Computed values

ferroelectric orthorhombic hafnium(IV) oxide, complex formed by yttrium on the hafnium site and fluorine on the oxygen site, charge +1, spin 1/2, on the O site with 3 Hf at a mean 2.10 Å, about C1 symmetry, nucleus: Hf with 7 O at 2.03 to 2.28 Å, 4.54 Å from the atom with the most spin
functional: DD-PBE0 on HSE06 geometries
remark: the electron may be partly the host's own
Voronoi atomic spin population ρ: 0.001 electrons